Q: What does r2SCAN+SOC give for a neutral vacancy on the antimony sublattice (VSb) (site 1 of 4) in In4GaPSb4 in Cm, #8 (30-atom supercell, referenced to the pure elements) (remark: doubtful: it includes the strain energy of another functional's geometry)?
A: The energy of formation is 2.60 eV.

Task: estimate the LDA result for a (010)-oriented surface of Pb5S2SeTe2 in C2/m, #12 (4.4 Å slab).
Answer: calculated electronic band gap 1.32 eV

Q: What does SevenNet-0+D3(BJ) (machine-learned potential) give for a neutral vacancy on the titanium sublattice (VTi) in Ba3ZrTi2O9 in P-3m1, #164 (30-atom supercell, referenced to the pure elements)?
A: The energy of formation is 14.55 eV.

Task: estimate the PBEsol result for the (110) surface of Rb2KOCl in Cmcm (3.9 Å film).
Answer: valence band maximum below the vacuum level 2.03 eV

Task: estimate the HSE06 result for the (100) surface of BaCaCdPAs in Cmc21 (8.7 Å film).
Answer: calculated Eg^dir 1.353 eV

Task: estimate the HSE06 result for AgZnGaSe3 in Cm, #8.
Answer: calculated electronic band gap 1.06 eV

Task: estimate the PBEsol+DMFT result for a (0001)-oriented surface of Fe4CoAl2 in R-3m, #166 (11.5 Å slab).
Answer: largest paramagnetic-state d-shell local moment at long times 2.481 Bohr magnetons and max. instantaneous d moment 2.716 Bohr magnetons

Task: estimate the HSE12s result for a (010)-oriented surface of Rb2CuVS4 in Fddd, #70 (6.6 Å slab).
Answer: calculated electronic band gap 2.37 eV